DFT results

At the WC level, Co2C (space group Pnnm) (-2.25% biaxial strain in the (001) plane, other dimensions held) shows a DOS within ~0.2 eV of EF of 0.864 states/eV per atom. At the HSE06+D3(BJ) level, Mo₂SeTe₃ (space group Pm) (+3% uniaxial strain along [100], other dimensions held) shows a DOS within ~0.2 eV of EF of 0.217 states/eV per atom, an E_strained − E_unstrained of 12.16 meV atom⁻¹ and a uniaxial tensile stress (negative in compression) of 5.559 GPa. At the DFT-PBEsol level, CaRhMnSi₂ (space group I4̄m2) shows a DOS within ~0.2 eV of EF of 0.579 states/eV per atom, a spin polarisation near the Fermi level of -39.87 % and a maximum site-projected spin moment of 2.309 Bohr magnetons. At the DFT-r2SCAN level, Ca₂PdPtN₂ (space group Pmmm) shows a DOS within ~0.2 eV of EF of 0.382 states/eV per atom, an unscreened plasma energy averaged over polarisation directions of 4.634 eV and a mean ρ0 × λ over crystal directions of 14.75 10⁻¹⁶ Ω m².